## Au2Zn4Zr3, slab model of the (001) surface, ~14 Å slab cut parallel to {10-11} of the hexagonal parent structure, with Cu occupying the outermost Zn sites
DFT-PBEsol results
average nearest-neighbor distance: 2.648 Å
vertical distance between the top and bottom atoms: 11.76 Å
nearest-neighbour distance from a substitution site to the rest of the slab: 2.570 Å

## Rh3Pd (I4/mmm), (100) surface, 3.8 Å film
DFT-r2SCAN results
average nearest-neighbor distance: 2.595 Å
vertical distance between the film's topmost and bottommost nuclei: 2.288 Å
minimum atomic pair distance r_min: 2.570 Å